Computed values

Compound	Space group	Theory	Result	lab value
orthorhombic LaSBr	Pbca, no. 61	DFT-r2SCAN	density 4.66 g/cm³; energy above competing phases -14 meV/atom; cohesive energy 5.19 eV/atom	density = 4.72 g/cm³ (CeSI type, orthorhombic, X-ray density)
orthorhombic Cs₃(O₂)₂	Fdd2, no. 43	r2SCAN+rVV10	density 4.68 g/cm³; energy above competing phases 6 meV/atom; cohesive energy 3.10 eV/atom	-
A15 V₃Pd	-	DFT-r2SCAN	density 7.79 g/cm³; energy above competing phases 4 meV/atom; cohesive energy 4.69 eV/atom; states at Fermi level 0.87 per eV per atom	-
LuCo3NiB	Cmmm	r2SCAN+rVV10	density 9.79 g/cm³; energy above competing phases 39 meV/atom; cohesive energy 5.44 eV/atom; states at Fermi level 0.49 per eV per atom	-
tetragonal Ag₂MgSiTe₄	I-42m, no. 121	r2SCAN+rVV10	density 5.25 g/cm³; energy above competing phases 30 meV/atom; cohesive energy 3.17 eV/atom	-
SnGeO4	I41md	DFT-r2SCAN	density 6.60 g/cm³; energy above competing phases 50 meV/atom; cohesive energy 4.88 eV/atom	-
chalcopyrite ZnSiAs2	I-42d	r2SCAN+rVV10	density 4.75 g/cm³; energy above competing phases -111 meV/atom; cohesive energy 3.42 eV/atom	density = 4.7 g/cm³ (chalcopyrite)
Sc2InSe	P4/nmm	r2SCAN+rVV10	density 5.34 g/cm³; energy above competing phases 193 meV/atom; cohesive energy 4.47 eV/atom; states at Fermi level 0.64 per eV per atom	-